DFT results

tetragonal scandium bismuth telluride (Sc5Bi4Te) (#87) by PET-MAD-S 1.6 (machine-learned potential) -> wavenumber of the lowest-lying optical phonon at the Brillouin zone centre (negative if imaginary) 38.90 cm⁻¹
monoclinic strontium technetium oxide (SrTcO3) (#12), (001) slab, 12.3 Å thick film by HISS -> work function φ 3.79 eV
cubic Cs2NaAlF6 (Fm-3m), (110) surface, 9.1 Å film by HSE06 -> computed direct gap Eg,dir 7.045 eV
trigonal WMoSe2Te2 (#164), Nb dopant on a W site, sublattice concentration 1/6 by mBEEF (remark: doubtful) -> total spin magnetic moment of the cell 0.267 μB, largest local magnetic moment (spin contribution) 0.062 μB